Simulation summary

MoVS4 (P-6m2), +3% biaxial strain in the (0001) plane
functional: rev-vdW-DF2
lattice strain perpendicular to the (0001) planes: -1.119 %

La4HfTi3O14 (R-3m), -1.2% biaxial strain in the (0001) plane
functional: PBE
lattice strain perpendicular to the (0001) planes: 1.054 %

MnS (manganese(II) sulfide) (#166), ε_biax = -0.8% in the (0001) plane
functional: PBEsol
lattice strain perpendicular to the (0001) planes: 0.735 %

ordered ZnS0.625Se0.375 (#156), ε_biax = +1% in the (0001) plane
functional: r²SCAN
lattice strain perpendicular to the (0001) planes: -0.590 %

ordered MoS1.5Se0.5 (#160), ε_biax = -2% in the (0001) plane
functional: PBE+D3(BJ)
lattice strain perpendicular to the (0001) planes: 1.112 %

ordered Zr0.5Ti0.5N (#166), ε_biax = -2.4% in the (0001) plane
functional: PBE
lattice strain perpendicular to the (0001) planes: 1.964 %

In3Al4P3As4 (R3m), -0.8% biaxial strain in the (0001) plane
functional: PBEsol
lattice strain perpendicular to the (0001) planes: 0.460 %

AlGaInAs3 (#156), ε_biax = -1.5% in the (0001) plane
functional: PBE
lattice strain perpendicular to the (0001) planes: 0.686 %

ordered Sn0.125Si0.375Ge0.5 (#160), ε_biax = -0.75% in the (0001) plane
functional: PBE
lattice strain perpendicular to the (0001) planes: 0.311 %

CuK5Se3 (#189), ε_biax = -0.75% in the (0001) plane
functional: PBEsol
lattice strain perpendicular to the (0001) planes: 0.040 %

2H-tungsten diselenide, ε_biax = -2% in the (0001) plane
functional: PBE+D3(BJ)
lattice strain perpendicular to the (0001) planes: 0.801 %

In6SbAs2P3 (#157), ε_biax = -2% in the (0001) plane
functional: PBE
lattice strain perpendicular to the (0001) planes: 1.064 %

ordered Si0.5Sn0.25Ge0.25 (#157), ε_biax = -3% in the (0001) plane
functional: PBEsol
lattice strain perpendicular to the (0001) planes: 1.331 %

Li2SbOF5 (#144), ε_biax = -1.6% in the (0001) plane
functional: PBE
lattice strain perpendicular to the (0001) planes: 0.739 %

Ba2OS (#166), ε_biax = +1% in the (0001) plane
functional: PBEsol
lattice strain perpendicular to the (0001) planes: -0.889 %

NaTaN2 (R-3m), +3% biaxial strain in the (0001) plane
functional: PBEsol
lattice strain perpendicular to the (0001) planes: -1.161 %

GeBi2Sb2Te7 (P-3m1), -2.4% biaxial strain in the (0001) plane
functional: rev-vdW-DF2
lattice strain perpendicular to the (0001) planes: 2.686 %

Al3Mn6TaAs3 (#187), ε_biax = -1.2% in the (0001) plane
functional: PBEsol
lattice strain perpendicular to the (0001) planes: 0.357 %

Al2CaSi2 (#164), ε_biax = +3% in the (0001) plane
functional: PBE
lattice strain perpendicular to the (0001) planes: -1.815 %

Ni6HfGe3Si3 (#187), ε_biax = -1.5% in the (0001) plane
functional: PBEsol
lattice strain perpendicular to the (0001) planes: 0.866 %

ordered W0.8Mo0.2 (#166), ε_biax = +1% in the (0001) plane
functional: PBEsol
lattice strain perpendicular to the (0001) planes: -0.826 %

ordered In0.75Ga0.25Se0.75S0.25 (#156), ε_biax = -0.8% in the (0001) plane
functional: PBE+D3(BJ)
lattice strain perpendicular to the (0001) planes: 0.548 %

ordered Sn0.5Ge0.5AlO3 (#146), ε_biax = +1.2% in the (0001) plane
functional: PBEsol
lattice strain perpendicular to the (0001) planes: -0.669 %

HfSSe (#156), ε_biax = -1.2% in the (0001) plane
functional: PBE+D3(BJ)
lattice strain perpendicular to the (0001) planes: 0.456 %